H3PO4-assisted hydrolysis of the Si–N bond in the silicon nitride cluster model Si(NHSiH3)2(OH)-NHSiH3 in aqueous solution, 3 further explicit waters, etchant at 1 mol/L, associative path
functional: r2SCAN-D4/SMD//B3LYP-D4
remark: this method missed its lab check; the change with temperature is unreliable; ωB97M-V's Si-N barriers are far below those from measured etch rates
common logarithm of the transition-state theory (TST) rate per bond per second in 1 molar etchant at 80 °C: 2.9
common logarithm of the transition-state theory (TST) rate per bond per second in 1 molar etchant at 160 °C: 2.5

the aqueous cleavage of the Si-N bond of Si(CH3)3-NHSiH3 (a cluster model of SiCN) by F⁻, 3 further explicit waters, etchant at 1 mol/L, direct path with no adduct
functional: PBE0-D3(BJ)/SMD//B3LYP-D4
remark: this method missed its lab check; the change with temperature is unreliable; ωB97M-V's Si-N barriers are far below those from measured etch rates
common logarithm of the transition-state theory (TST) rate per bond per second in 1 molar etchant at 80 °C: -4.4

aqueous cleavage of the Si-O bond of Si(OH)3-OAl(OH)3⁻ (a cluster model of a silicate of Al) by OH⁻, 3 further explicit waters, etchant at 1 mol/L, associative path
functional: ωB97M-V/C-PCM//B3LYP-D4
remark: this method missed its lab check; the change with temperature is unreliable; continuum solvation is poor at so high a charge; the metal has fewer neighbors than in many solids, so may react far more easily than its film; the metal may hold too few waters; forms with a further bridge, which can be much lower, were left out
common logarithm of the transition-state theory (TST) rate per bond per second in 1 molar etchant at 80 °C: 0.2

the aqueous cleavage of the Si-O bond of Si(CH3)3-OSiH3 (a cluster model of a low-k organosilicate) by H3PO4, 3 further explicit waters, etchant at 1 mol/L, direct path with no adduct
functional: LC-ωPBE-D3(BJ)/SMD//B3LYP-D4
remark: this method missed its lab check; the change with temperature is unreliable
common logarithm of the transition-state theory (TST) rate per bond per second in 1 molar etchant at 80 °C: -4.1
common logarithm of the transition-state theory (TST) rate per bond per second in 1 molar etchant at 160 °C: -2.8

F⁻-mediated splitting of Si(OH)F2-OSiH3 (SiO2 model cluster) at its Si–O bond under aqueous conditions, 1 further explicit water, etchant at 1 mol/L, associative path
functional: DLPNO-CCSD(T)/CBS//B3LYP-D4 plus ωB97M-V/SMD solvation
remark: this method missed its lab check; the change with temperature is unreliable; with so few waters the separated reactants lie too high, so the etchant seems too reactive
common logarithm of the transition-state theory (TST) rate per bond per second in 1 molar etchant at 80 °C: 1.2

aqueous oxidation of the Si-Si bond of SiH2-SiH2 in the ring SiH2(SiH2)3 (a cluster model of amorphous silicon) by peracetic acid, 3 further explicit waters, etchant at 1 mol/L, multistep oxidation
functional: PBE0-D3(BJ)/SMD//B3LYP-D4
remark: this method missed its lab check; the change with temperature is unreliable
common logarithm of the transition-state theory (TST) rate per bond per second in 1 molar etchant at 80 °C: -0.5

Si–O bond-breaking reaction of the SiO2 model cluster Si(OH)3-OSiH3 with HF and AcOH in water, 3 further explicit waters, etchant at 1 mol/L, its parts already together, associative path
functional: r2SCAN-D4/SMD//B3LYP-D4
remark: this method missed its lab check; the change with temperature is unreliable
log10(k_Eyring/s⁻¹) per bond at 80 °C with 1 mol/L pre-associated etchant: 5.5

Si-Br hydrolysis of SiH(SiH3)2-Br by H2O (halogen-etched Si cluster model, aqueous), 3 further explicit waters, in pure water, associative path
functional: LC-ωPBE-D3(BJ)/SMD//B3LYP-D4
remark: this method missed its lab check; the change with temperature is unreliable; rough, as its top isn't a saddle
log₁₀(k_TST/s⁻¹) per bond (pure H₂O, 80 °C): 8.4
log₁₀(k_TST/s⁻¹) per bond (pure H₂O, 160 °C): 8.0

aqueous cleavage of the Si-As bond of SiH2(OH)-AsH2 (a cluster model of arsenic-doped silicon) by water, 3 further explicit waters, in pure water, direct path with no adduct
functional: LC-ωPBE-D3(BJ)/SMD//B3LYP-D4
remark: this method missed its lab check; the change with temperature is unreliable
log₁₀(k_TST/s⁻¹) per bond (pure H₂O, 80 °C): -0.5
log₁₀(k_TST/s⁻¹) per bond (pure H₂O, 160 °C): 0.7

Si-N cleavage reaction in silicon nitride wet etching by aqueous H2PO4⁻ (model cluster Si(OH)3-NHSiH3), 3 further explicit waters, etchant at 1 mol/L, associative path
functional: ωB97M-V/C-PCM//B3LYP-D4
remark: this method missed its lab check; the change with temperature is unreliable; ωB97M-V's Si-N barriers are far below those from measured etch rates
common logarithm of the transition-state theory (TST) rate per bond per second in 1 molar etchant at 80 °C: 2.4
common logarithm of the transition-state theory (TST) rate per bond per second in 1 molar etchant at 160 °C: 2.4

H3O⁺-assisted Si–O scission of Si(NH2)(OH)2-OSiH3 (SiON cluster model) by HF in water, 3 further explicit waters, etchant at 1 mol/L, its parts already together, associative path
functional: LC-ωPBE-D3(BJ)/SMD//B3LYP-D4
remark: this method missed its lab check; the change with temperature is unreliable; probably overstates the barrier, as another protonated group would leave first
log10(k_Eyring/s⁻¹) per bond at 80 °C with 1 mol/L pre-associated etchant: 5.5

Si–C bond cleavage in the SiC or SiCO cluster model Si(OH)3-CH2SiH3 by NH2O⁻ in aqueous solution, 3 further explicit waters, etchant at 1 mol/L, associative path
functional: ωB97M-V/C-PCM//B3LYP-D4
remark: this method missed its lab check; the change with temperature is unreliable; B3LYP-D4 and ωB97M-V disagree, so the saddle may be misplaced
common logarithm of the transition-state theory (TST) rate per bond per second in 1 molar etchant at 80 °C: -5.8

F⁻-mediated splitting of Si(OH)3-N(CH3)2 (SiCN model cluster) at its Si–N bond under aqueous conditions, 3 further explicit waters, etchant at 1 mol/L, associative path
functional: ωB97M-V/C-PCM//B3LYP-D4
remark: this method missed its lab check; the change with temperature is unreliable; ωB97M-V's Si-N barriers are far below those from measured etch rates
common logarithm of the transition-state theory (TST) rate per bond per second in 1 molar etchant at 80 °C: 3.4

aqueous cleavage of the Si-Si bond of SiH2-SiH2 in the ring SiH2(SiH2)3 (a cluster model of amorphous silicon) by water, 3 further explicit waters, in pure water, direct path with no adduct
functional: ωB97M-V/C-PCM//B3LYP-D4
remark: this method missed its lab check; the change with temperature is unreliable
log₁₀(k_TST/s⁻¹) per bond (pure H₂O, 80 °C): -3.1
log₁₀(k_TST/s⁻¹) per bond (pure H₂O, 160 °C): -1.4

aqueous cleavage of the B-N bond of B(OH)2-NHB(NH2)2 (a cluster model of boron nitride) by acid hydrolysis with H3O⁺, 3 further explicit waters, etchant at 1 mol/L, associative path
functional: LC-ωPBE-D3(BJ)/SMD//B3LYP-D4
remark: this method missed its lab check; the change with temperature is unreliable
common logarithm of the transition-state theory (TST) rate per bond per second in 1 molar etchant at 80 °C: 5.5
common logarithm of the transition-state theory (TST) rate per bond per second in 1 molar etchant at 160 °C: 5.1

F⁻-assisted reaction Si(OH)2F-OSiH3 + H2O (aq, Si-O cleavage, SiO2 cluster model), 3 further explicit waters, etchant at 1 mol/L, associative path
functional: DLPNO-CCSD(T)/CBS//B3LYP-D4 plus ωB97M-V/SMD solvation
remark: this method missed its lab check; the change with temperature is unreliable
common logarithm of the transition-state theory (TST) rate per bond per second in 1 molar etchant at 80 °C: 4.4

wet-etch step in which aqueous OH⁻ breaks the Si-Ge bond of the SiGe cluster model Si(GeH3)(OH)2-GeH3, 3 further explicit waters, etchant at 1 mol/L, associative path
functional: DLPNO-CCSD(T)/CBS//B3LYP-D4 plus ωB97M-V/SMD solvation
remark: this method missed its lab check; the change with temperature is unreliable; ωB97M-V's barriers for Ge and SiGe are far above those from measured etch rates
common logarithm of the transition-state theory (TST) rate per bond per second in 1 molar etchant at 80 °C: 4.5

acidic hydrolysis of Si(SiH3)3–F (a cluster model for Si after halogen-based etching) at its Si–F bond by H3O⁺ in water, 1 further explicit water, etchant at 1 mol/L, direct path with no adduct
functional: PBE0-D3(BJ)/SMD//B3LYP-D4
remark: this method missed its lab check; the change with temperature is unreliable; rough, as its top isn't a saddle; with so few waters the separated reactants lie too high, so the etchant seems too reactive
common logarithm of the transition-state theory (TST) rate per bond per second in 1 molar etchant at 80 °C: -4.1
common logarithm of the transition-state theory (TST) rate per bond per second in 1 molar etchant at 160 °C: -2.3

the aqueous cleavage of the Ti-O bond of Ti(OH)3-OTi(OH)3 (a cluster model of TiO2) by H3PO4, 3 further explicit waters, etchant at 1 mol/L, a path on which the metal first binds the new group
functional: LC-ωPBE-D3(BJ)/SMD//B3LYP-D4
remark: this method missed its lab check; the change with temperature is unreliable; rough, as its top isn't a saddle; B3LYP-D4 and ωB97M-V disagree, so the saddle may be misplaced; the metal has fewer neighbors than in many solids, so may react far more easily than its film; the metal may hold too few waters; ωB97M-V's barriers on metals are below measured ones; forms with a further bridge, which can be much lower, were left out
common logarithm of the transition-state theory (TST) rate per bond per second in 1 molar etchant at 80 °C: 6.9
common logarithm of the transition-state theory (TST) rate per bond per second in 1 molar etchant at 160 °C: 8.1

aqueous cleavage of the Si-N bond of Si(NH2)2F-NHSiH3 (a cluster model of silicon nitride) by acetic acid, 3 further explicit waters, etchant at 1 mol/L, associative path
functional: PBE0-D3(BJ)/SMD//B3LYP-D4
remark: this method missed its lab check; the change with temperature is unreliable; probably overstates the barrier, as another protonated group would leave first; ωB97M-V's Si-N barriers are far below those from measured etch rates
common logarithm of the transition-state theory (TST) rate per bond per second in 1 molar etchant at 80 °C: 5.6

the aqueous cleavage of the Si-H bond of SiH3-H by OH⁻, 3 further explicit waters, etchant at 1 mol/L, associative path
functional: r2SCAN-D4/SMD//B3LYP-D4
remark: this method missed its lab check; the change with temperature is unreliable
common logarithm of the transition-state theory (TST) rate per bond per second in 1 molar etchant at 80 °C: 2.6

Si–N bond cleavage in Si(NHSiH3)2(NH2)-NH2 (silicon nitride cluster model) via acid hydrolysis with aqueous H3O⁺, 3 further explicit waters, etchant at 1 mol/L, associative path
functional: ωB97M-V/C-PCM//B3LYP-D4
remark: this method missed its lab check; the change with temperature is unreliable; the vibrations don't confirm a saddle; ωB97M-V's Si-N barriers are far below those from measured etch rates
common logarithm of the transition-state theory (TST) rate per bond per second in 1 molar etchant at 80 °C: 9.3
common logarithm of the transition-state theory (TST) rate per bond per second in 1 molar etchant at 160 °C: 8.9

the aqueous cleavage of the Sn-O bond of Sn(OH)3-OSn(OH)3 (a cluster model of SnO2) by OH⁻, no further explicit waters, etchant at 1 mol/L, hydrolysis
functional: PBE0-D3(BJ)/SMD//B3LYP-D4
remark: this method missed its lab check; the change with temperature is unreliable; the metal has fewer neighbors than in many solids, so may react far more easily than its film; the metal may hold too few waters; with so few waters the separated reactants lie too high, so the etchant seems too reactive; ωB97M-V's barriers on metals are below measured ones; forms with a further bridge, which can be much lower, were left out
common logarithm of the transition-state theory (TST) rate per bond per second in 1 molar etchant at 80 °C: -0.8

aqueous cleavage of the In-O bond of In(OH)2(H2O)-OZn(OH)(H2O)2 (a cluster model of an oxide of In, Ga, Zn or Sn, such as IGZO or ITO) by OH⁻, 3 further explicit waters, etchant at 1 mol/L, hydrolysis
functional: r2SCAN-D4/SMD//B3LYP-D4
remark: this method missed its lab check; the change with temperature is unreliable; the metal has fewer neighbors than in many solids, so may react far more easily than its film; the metal may hold too few waters; ωB97M-V's barriers on metals are below measured ones; forms with a further bridge, which can be much lower, were left out
common logarithm of the transition-state theory (TST) rate per bond per second in 1 molar etchant at 80 °C: 6.8

aqueous cleavage of the Si-O bond of Si(C2H5)(OH)2-OSiH3 (a cluster model of a low-k film or a silane's monolayer) by F⁻, 3 further explicit waters, etchant at 1 mol/L, associative path
functional: r2SCAN-D4/SMD//B3LYP-D4
remark: this method missed its lab check; the change with temperature is unreliable
common logarithm of the transition-state theory (TST) rate per bond per second in 1 molar etchant at 80 °C: 1.9

Si-O hydrolysis of Si(OH)3-OZr(OH)3 (Zr silicate cluster) aided by H3PO4(aq), 3 further explicit waters, etchant at 1 mol/L, associative path
functional: r2SCAN-D4/SMD//B3LYP-D4
remark: this method missed its lab check; the change with temperature is unreliable; the metal has fewer neighbors than in many solids, so may react far more easily than its film; the metal may hold too few waters; forms with a further bridge, which can be much lower, were left out
common logarithm of the transition-state theory (TST) rate per bond per second in 1 molar etchant at 80 °C: 0.0
common logarithm of the transition-state theory (TST) rate per bond per second in 1 molar etchant at 160 °C: 2.1

the aqueous cleavage of the Si-Si bond of SiH2(OH)-Si(SiH3)3 (a cluster model of silicon) by HF2⁻, 3 further explicit waters, etchant at 1 mol/L, associative path
functional: LC-ωPBE-D3(BJ)/SMD//B3LYP-D4
remark: this method missed its lab check; the change with temperature is unreliable
common logarithm of the transition-state theory (TST) rate per bond per second in 1 molar etchant at 80 °C: 3.4

aqueous-phase reaction in which HO2⁻ oxidizes the Ge-Ge bond of the germanium model cluster Ge(GeH3)3-GeH3, 3 further explicit waters, etchant at 1 mol/L, multistep oxidation
functional: LC-ωPBE-D3(BJ)/SMD//B3LYP-D4
remark: this method missed its lab check; the change with temperature is unreliable; ωB97M-V's barriers for Ge and SiGe are far above those from measured etch rates
common logarithm of the transition-state theory (TST) rate per bond per second in 1 molar etchant at 80 °C: -10.4

wet-etch step in which aqueous HF2⁻ breaks the In-O bond of the In2O3 cluster model In(OH)F(H2O)-OIn(OH)2(H2O), 3 further explicit waters, etchant at 1 mol/L, a path on which the metal first binds the new group
functional: PBE0-D3(BJ)/SMD//B3LYP-D4
remark: this method missed its lab check; the change with temperature is unreliable; rough, as its top isn't a saddle; the metal has fewer neighbors than in many solids, so may react far more easily than its film; the metal may hold too few waters; ωB97M-V's barriers on metals are below measured ones; forms with a further bridge, which can be much lower, were left out
common logarithm of the transition-state theory (TST) rate per bond per second in 1 molar etchant at 80 °C: 6.5

Si–O bond cleavage in Si(OSiH3)2(OCH3)-OSiH3 (a cluster model of SiO2) by HF in aqueous solution, 3 further explicit waters, etchant at 1 mol/L, associative path
functional: r2SCAN-D4/SMD//B3LYP-D4
remark: this method missed its lab check; the change with temperature is unreliable
common logarithm of the transition-state theory (TST) rate per bond per second in 1 molar etchant at 80 °C: 2.5

Si–Cl bond cleavage in SiCl3-Cl by H2O in aqueous solution, 3 further explicit waters, in pure water, associative path
functional: r2SCAN-D4/SMD//B3LYP-D4
remark: this method missed its lab check; the change with temperature is unreliable
log₁₀(k_TST/s⁻¹) per bond (pure H₂O, 80 °C): 4.4
log₁₀(k_TST/s⁻¹) per bond (pure H₂O, 160 °C): 4.6

aqueous-phase Si–H bond breaking induced by the HF2⁻ ion in the Si native-oxide model cluster Si(OSiH3)3–H, 3 further explicit waters, etchant at 1 mol/L, associative path
functional: DLPNO-CCSD(T)/CBS//B3LYP-D4 plus ωB97M-V/SMD solvation
remark: this method missed its lab check; the change with temperature is unreliable
common logarithm of the transition-state theory (TST) rate per bond per second in 1 molar etchant at 80 °C: -2.1